Simulation summary

When LiScSi2O6 (C2/c) is calculated with G0W0@r2SCAN, the one-shot GW band gap is 8.92 eV.

We ran r2SCANh on CrCd₈Hg₃Te₁₂ (P1) and found that its volume is 35 Å³ per atom.

We ran DFT (r2SCAN) on Al₃Co₄Fe (Im-3m) and found that its spin polarization of the current (negative for minority spin) is 100 %, its lowest Drude plasma frequency in any crystal direction is 3.15 eV, its largest principal plasma frequency is 3.15 eV, its ρλ figure of merit is 18.0 10⁻¹⁶ Ω m², its best-axis resistivity scaling figure of merit ρ0 × λ is 18.0 10⁻¹⁶ Ω m² and its highest ρλ among the transport axes is 18.0 10⁻¹⁶ Ω m².

When Sn₄CaTe₅ (R-3m) is calculated with DFT (r2SCAN), the magnitude of the exchange splitting of the conduction band edge is 0.00 eV, the vertical energy gap from the conduction band edge to the next band up is 0.15 eV, the smallest separation ΔE_min to the next band for near-edge hole states is 0.52 eV, the lowest hole effective mass in any crystal direction is 0.06 m_0, the mh* along the heaviest direction is 0.35 m_0 and the magnitude of the exchange splitting of the valence band edge is 0.00 eV.